harmonic transition-state theory on optB88-vdW//rev-vdW-DF2 predicts that the reaction (CH3)2NNH2* → N(CH3)2* + NH2* on Ir(111) precovered with 1.9 hfac per nm² (1.61 nm² cell, hfac: hexafluoroacetylacetonate) (remark: the same calculation in rev-vdW-DF2 missed its lab check on clean surfaces' barriers; may be too fast, as any rise to the separated fragments isn't counted) has a 200 °C forward rate constant, log10(k/s⁻¹) of 11.4, a 300 °C forward rate constant, log10(k/s⁻¹) of 11.8 and a 400 °C forward rate constant, log10(k/s⁻¹) of 12.2.
harmonic transition-state theory on optB88-vdW//rev-vdW-DF2 gives the reaction Mo(PhMe)2* → Mo(PhMe)* + PhMe* on Mo(110) precovered with 9.1 NH per nm² (surface cell area 1.75 nm²) (remark: the same calculation in rev-vdW-DF2 missed its lab check on clean surfaces' barriers; the layer has a lower arrangement that the search missed; the path may rise further; only an estimate, as no saddle converged; may be too fast, as any rise to the separated fragments isn't counted) a 200 °C forward rate constant, log10(k/s⁻¹) of 5.9, a 300 °C forward rate constant, log10(k/s⁻¹) of 7.1 and a 400 °C forward rate constant, log10(k/s⁻¹) of 7.8.